With GGA-PBE, we obtain for Fe2Co3Ni3 [Pmmm] (+1.2% uniaxial strain along [100]) a maximum first-shell bond length around iron of 2.519 Å and an average strain perpendicular to the loading direction of -0.454 %.